* polar orthorhombic (Pca21) HfO2 with La on 12.5% of the cation sites, Ce on 6.25% of the cation sites and compensating vacancies on 3.12% of the O sites, stress-free, one quasi-random Hf26La4Ce2O62 cell, single domain, axis 1 the long one and 3 along the polarization as counted from fluorite: r2SCAN+rVV10 (remark: not checked against measurements; the polar phase is strongly distorted) piezoelectric constant e33 -0.71 C/m², piezoelectric constant e31 -0.80 C/m², piezoelectric constant e32 -0.75 C/m², piezoelectric constant e15 0.12 C/m², piezoelectric constant e24 0.49 C/m²
* polar orthorhombic (Pca21) ZrO2 with Ca on 3.12% of the cation sites and compensating vacancies on 1.56% of the O sites, (001) film at -2% biaxial strain, one quasi-random Zr31CaO63 cell, single domain, axis 1 the long one and 3 along the polarization as counted from fluorite: LDA (remark: not checked against measurements; functionals disagree widely) piezoelectric constant e33 -1.09 C/m²
* wurtzite AlN, (0001) film at 0% biaxial strain, single domain: GGA-PBEsol (remark: not checked against measurements) piezoelectric constant e33 1.59 C/m², piezoelectric constant e31 -0.64 C/m², piezoelectric constant e15 -0.34 C/m², piezoelectric constant e31,f of a clamped film -1.12 C/m²
* polar Pca2₁ HfO2 with cation-site fractions of 12.5% La and 12.5% Ta, no applied stress, random alloy modelled by one Hf24La4Ta4O64 SQS, single-domain, axis convention: 1 the longest axis, 3 parallel to P on the fluorite-referenced branch: LDA (remark: not checked against measurements) piezoelectric constant e33 -2.29 C/m², piezoelectric constant e31 -1.64 C/m², piezoelectric constant e32 -1.25 C/m², piezoelectric constant e15 -0.19 C/m², piezoelectric constant e24 0.85 C/m²